Ga1 Ir1 Rh1 Zn1(110) (space group F-43m, no. 216), 6.3 Å thick
functional: HSE
vacuum work function: 4.76 eV